Calculated properties

[DFT-r2SCAN] PdIn₄Ga in I4₁/amd: ħω_p (intraband, unscreened) = 6.37 eV, minimum unscreened plasma energy over polarizations = 6.29 eV, energy of the lowest plasmon mode = 11.96 eV, plasmonic figure of merit −ε′/ε″ at 633 nm = 0.65, total solar absorptance of an opaque surface = 24 %, visible light transmittance of a 10 nm film = 14 %